Computed values

Formula, Symmetry, Functional, Remark, net magnetization [μB/atom]
Cs₃MnCl₅, I4/mcm, r²SCAN+U, the magnetic order is undecided, 0.6
LaCuCl₄, I4₁/a, r²SCAN+rVV10, -, 0.0
kesterite CZGeS, -, HSEsol, -, 0.0
LiRu2Cl6, P-31m, DFT-r2SCAN, -, 0.1